Calculated properties

rev-vdW-DF2 gives an ultrathin sheet of WSSe (space group Pmma) (2 layers thick) an ionization potential of 5.21 eV.

PBEsol gives the (010) surface of ScAgF4 (space group P21/c) (5.2 Å thick layer) an ionization potential of 6.80 eV.

HSE06+D3 gives an ultrathin sheet of HfTiS2Se2 (space group C2/m) (4 layers thick) an ionization potential of 6.02 eV.

HSE03 gives the (100) surface of Ag2GaBO4 (space group I-4) (7.3 Å thick layer) an ionization potential of 5.94 eV.

r²SCAN gives the (100) surface of VO2 (space group P-1) (13.8 Å thick layer) an ionization potential of 4.66 eV.

HSE06 gives the (11-20) surface of K2PbSnAs2 (space group P3m1) (6.3 Å thick layer) an ionization potential of 3.58 eV.

HSE06 gives the (11-20) surface of CuAlSe2 (space group R3m) (7.9 Å thick layer) an ionization potential of 5.91 eV.

PBEsol gives the (010) surface of AgCdInS3 (space group Cm) (8.1 Å film) an ionization potential of 5.78 eV.

HSE06 predicts that the (010) surface of In3Ga2AsSb4 (space group Cm) (4.4 Å thick layer) has an ionization potential of 5.25 eV.

rSCAN gives an ultrathin sheet of ZrSn2S2Se4 (space group Cm) (2 layers thick) (remark: doubtful) an ionization potential of 6.40 eV.

N12-SX gives the (100) surface of YAgSSe (space group P21) (12.5 Å thick layer) an ionization potential of 5.55 eV.

HSE06 predicts that the (100) surface of Ag2InGaTe4 (space group I-42m) (15.7 Å thick layer) has an ionization potential of 4.98 eV.

PBEsol gives an ultrathin sheet of InSe2 an ionization potential of 5.53 eV.

r2SCAN+D3(BJ)-ATM gives the (010) surface of ordered Mg0.5Zn0.5Te (space group Pna21) (4.4 Å thick layer) an ionization potential of 6.11 eV.

r2SCAN+D3(BJ) gives the (001) surface of pseudobrookite Sc2TiO5 (10.0 Å thick layer) an ionization potential of 7.67 eV.

HSE06 gives the (100) surface of BaCrO4 (space group Pnma) (13.5 Å film) an ionization potential of 6.65 eV.

AM05 predicts that the (010) surface of CsMgInAs2 (space group C2/m) (4.4 Å thick layer) has an ionization potential of 3.84 eV.

HSE06 gives the (010) surface of CuCd2GaS4 (space group Cm) (7.8 Å thick layer) an ionization potential of 5.85 eV.

PBEsol gives the (010) surface of NaLi2AsO4 (space group Pmn21) (10.4 Å film) an ionization potential of 6.24 eV.

LDA predicts that the (100) surface of AgSbS2 (space group P2/c) (9.8 Å thick layer) has an ionization potential of 5.42 eV.

HSE12s gives the (100) surface of Al5NP3As (space group Imm2) (7.5 Å thick layer) an ionization potential of 5.69 eV.

PBEsol gives the (110) surface of RbAlO2 (space group I-42d) (11.9 Å thick layer) an ionization potential of 4.74 eV.

HSE06 predicts that the (001) surface of β-OsP4 (11.7 Å thick layer) has an ionization potential of 5.44 eV.

HSE12 gives the (11-20) surface of BeCd3S2Te2 (space group R3m) (8.4 Å thick layer) an ionization potential of 6.25 eV.

r²SCAN predicts that the (010) surface of orthorhombic-I ZrO2 (10.0 Å thick layer) has an ionization potential of 7.39 eV.

HSE12 predicts that the (010) surface of MgHg2SSe2 (space group Cmc21) (10.9 Å thick layer) has an ionization potential of 6.38 eV.

PBEsol predicts that the (100) surface of MgCd2S3 (space group Cmc21) (6.1 Å thick layer) has an ionization potential of 6.31 eV.

r2SCAN+rVV10 predicts that the (001) surface of BaMgS2 (space group Pnma) (6.9 Å film) has an ionization potential of 5.93 eV.

MS1 predicts that a sheet of MnS2 (space group P63mc) (4 layers) (remark: doubtful) has an ionization potential of 5.70 eV.

r²SCAN predicts that the (11-20) surface of CsY2TlSe4 (space group P-6m2) (10.3 Å film) has an ionization potential of 4.29 eV.

N12 gives the (11-20) surface of LiSn3BiTe5 (space group R3m) (4.4 Å thick layer) an ionization potential of 4.39 eV.

PBEsol gives the (101) surface of MgGa2Te4 (space group I-42m) (5.4 Å thick layer) an ionization potential of 5.44 eV.